DFT results

MoNiAs$_{2}$ (P6$_{3}$/mmc) | DFT-r2SCAN | interband ε2 (0.5 eV): 40 | interband ε2 (0.75 eV): 34 | interband ε2 (1 eV): 23 | interband ε2 (1.25 eV): 21 | interband ε2 (1.5 eV): 19 | interband ε2 (2 eV): 22
BaPd12Si6 (R-3m) | DFT-r2SCAN | interband ε2 (0.5 eV): 64 | interband ε2 (0.75 eV): 40 | interband ε2 (1 eV): 27 | interband ε2 (1.25 eV): 21 | interband ε2 (1.5 eV): 20 | interband ε2 (2 eV): 15
MoCo$_{3}$Ga$_{2}$ (P4/mmm) | DFT-r2SCAN | interband ε2 (0.5 eV): 59 | interband ε2 (0.75 eV): 47 | interband ε2 (1 eV): 35 | interband ε2 (1.25 eV): 27 | interband ε2 (1.5 eV): 30 | interband ε2 (2 eV): 19
ScAg$_{2}$Al (P6$_{3}$/mmc) | DFT-r2SCAN | interband ε2 (3 eV): 10 | interband ε2 (5 eV): 8.2
Mn$_{9}$Co$_{7}$ (Pm-3m) | DFT-r2SCAN | interband ε2 (0.5 eV): 45 | interband ε2 (0.75 eV): 40 | interband ε2 (1 eV): 31 | interband ε2 (1.25 eV): 27 | interband ε2 (1.5 eV): 24 | interband ε2 (2 eV): 19
LiNi2P2 (I4/mmm) | DFT-r2SCAN | interband ε2 (0.5 eV): 47 | interband ε2 (0.75 eV): 33 | interband ε2 (1 eV): 28 | interband ε2 (1.25 eV): 16 | interband ε2 (1.5 eV): 15 | interband ε2 (2 eV): 8.3
PdPt$_{12}$Cu$_{3}$ (P4/mmm) | DFT-r2SCAN | interband ε2 (0.5 eV): 144 | interband ε2 (0.75 eV): 97 | interband ε2 (1 eV): 56 | interband ε2 (1.25 eV): 36 | interband ε2 (1.5 eV): 29 | interband ε2 (2 eV): 21
Sr$_{3}$In$_{2}$Sn$_{9}$ (Immm) | DFT-r2SCAN | interband ε2 (0.5 eV): 100 | interband ε2 (0.75 eV): 71 | interband ε2 (1 eV): 54 | interband ε2 (1.25 eV): 40 | interband ε2 (1.5 eV): 34 | interband ε2 (2 eV): 26
Ba$_{2}$Pd$_{6}$AlAs (R-3m) | DFT-r2SCAN | interband ε2 (3 eV): 9.6 | interband ε2 (5 eV): 4.9
Sc$_{12}$Ni$_{5}$Ga (Immm) | DFT-r2SCAN | interband ε2 (0.5 eV): 53 | interband ε2 (0.75 eV): 41 | interband ε2 (1 eV): 44 | interband ε2 (1.25 eV): 31 | interband ε2 (1.5 eV): 26 | interband ε2 (2 eV): 18
CoNi$_{2}$Zn (Pmmm) | DFT-r2SCAN | interband ε2 (0.5 eV): 44 | interband ε2 (0.75 eV): 42 | interband ε2 (1 eV): 45 | interband ε2 (1.25 eV): 36 | interband ε2 (1.5 eV): 28 | interband ε2 (2 eV): 18
BaAg$_{2}$Sn$_{2}$ (I4/mmm) | DFT-r2SCAN | interband ε2 (0.5 eV): 17 | interband ε2 (0.75 eV): 10 | interband ε2 (1 eV): 10 | interband ε2 (1.25 eV): 8.1 | interband ε2 (1.5 eV): 7.8 | interband ε2 (2 eV): 13
EuIr$_{2}$B$_{2}$ (Fddd) | DFT-r2SCAN | interband ε2 (0.5 eV): 40 | interband ε2 (0.75 eV): 39 | interband ε2 (1 eV): 24 | interband ε2 (1.25 eV): 19 | interband ε2 (1.5 eV): 14 | interband ε2 (2 eV): 11
Tm$_{2}$NiAs$_{2}$ (P6$_{3}$/mmc) | DFT-r2SCAN | interband ε2 (0.5 eV): 1.4 | interband ε2 (0.75 eV): 7.0 | interband ε2 (1 eV): 15 | interband ε2 (1.25 eV): 20 | interband ε2 (1.5 eV): 20 | interband ε2 (2 eV): 8.1
Y$_{2}$Au$_{2}$Pb (P4$_{2}$/mnm) | DFT-r2SCAN | interband ε2 (0.5 eV): 68 | interband ε2 (0.75 eV): 61 | interband ε2 (1 eV): 45 | interband ε2 (1.25 eV): 36 | interband ε2 (1.5 eV): 31 | interband ε2 (2 eV): 23
Sc$_{6}$IrPd$_{5}$ (Cmmm) | DFT-r2SCAN | interband ε2 (3 eV): 4.9 | interband ε2 (5 eV): 14
La$_{2}$Zn (I4/mmm) | DFT-r2SCAN | interband ε2 (3 eV): 8.4 | interband ε2 (5 eV): 4.1
PdPt$_{6}$Ge (Fmmm) | DFT-r2SCAN | interband ε2 (0.5 eV): 132 | interband ε2 (0.75 eV): 91 | interband ε2 (1 eV): 63 | interband ε2 (1.25 eV): 54 | interband ε2 (1.5 eV): 38 | interband ε2 (2 eV): 22
Zr$_{4}$NiPd (P4/mcc) | DFT-r2SCAN | interband ε2 (0.5 eV): 122 | interband ε2 (0.75 eV): 84 | interband ε2 (1 eV): 59 | interband ε2 (1.25 eV): 44 | interband ε2 (1.5 eV): 30 | interband ε2 (2 eV): 21
SrLa2InN (P4/mmm) | r2SCAN+rVV10 | interband ε2 (0.5 eV): 22 | interband ε2 (0.75 eV): 16 | interband ε2 (1 eV): 17 | interband ε2 (1.25 eV): 18 | interband ε2 (1.5 eV): 17 | interband ε2 (2 eV): 18
BaCo$_{2}$Ga$_{9}$ (P6/mmm) | DFT-r2SCAN | interband ε2 (0.5 eV): 13 | interband ε2 (0.75 eV): 12 | interband ε2 (1 eV): 21 | interband ε2 (1.25 eV): 31 | interband ε2 (1.5 eV): 46 | interband ε2 (2 eV): 34
Pd$_{6}$GaSn (P4/mmm) | DFT-r2SCAN | interband ε2 (3 eV): 13 | interband ε2 (5 eV): 5.0
Mg8PdAg2 (C2/m) | DFT-r2SCAN | interband ε2 (0.5 eV): 119 | interband ε2 (0.75 eV): 47 | interband ε2 (1 eV): 24 | interband ε2 (1.25 eV): 17 | interband ε2 (1.5 eV): 17 | interband ε2 (2 eV): 19
Ti$_{3}$SnN$_{2}$ (P6$_{3}$/mmc) | DFT-r2SCAN | interband ε2 (3 eV): 10 | interband ε2 (5 eV): 9.5
Sr2Ag3GaGe4 (P-4m2) | DFT-r2SCAN | interband ε2 (0.5 eV): 53 | interband ε2 (0.75 eV): 28 | interband ε2 (1 eV): 19 | interband ε2 (1.25 eV): 13 | interband ε2 (1.5 eV): 12 | interband ε2 (2 eV): 16
Hf$_{3}$Ti$_{3}$CoTe$_{2}$ (P-62m) | DFT-r2SCAN | interband ε2 (3 eV): 16 | interband ε2 (5 eV): 8.1
Y$_{2}$RhGe (P2$_{1}$/m) | DFT-r2SCAN | interband ε2 (3 eV): 12 | interband ε2 (5 eV): 8.3
La$_{3}$IrPd (C2/m) | DFT-r2SCAN | interband ε2 (0.5 eV): 57 | interband ε2 (0.75 eV): 41 | interband ε2 (1 eV): 35 | interband ε2 (1.25 eV): 25 | interband ε2 (1.5 eV): 19 | interband ε2 (2 eV): 13
YHf$_{2}$ZrN$_{4}$ (Imma) | DFT-r2SCAN | interband ε2 (3 eV): 1.2 | interband ε2 (5 eV): 3.8
MnNiSi (P-62m) | DFT-r2SCAN | interband ε2 (0.5 eV): 41 | interband ε2 (0.75 eV): 32 | interband ε2 (1 eV): 34 | interband ε2 (1.25 eV): 36 | interband ε2 (1.5 eV): 27 | interband ε2 (2 eV): 16
Ca$_{2}$Cu$_{3}$AgGe$_{4}$ (P-4m2) | DFT-r2SCAN | interband ε2 (3 eV): 8.1 | interband ε2 (5 eV): 7.5
NiPt (I4$_{1}$/amd) | DFT-r2SCAN | interband ε2 (0.5 eV): 141 | interband ε2 (0.75 eV): 60 | interband ε2 (1 eV): 43 | interband ε2 (1.25 eV): 40 | interband ε2 (1.5 eV): 40 | interband ε2 (2 eV): 24